Calculated properties

| Crystal | Theory | ΔE vs. initial structure [eV] |
|---|---|---|
| Si: the Si(001) surface with 1 B, 1 Cl and 4 H added, structure 96839f | PBEsol | -4.02 |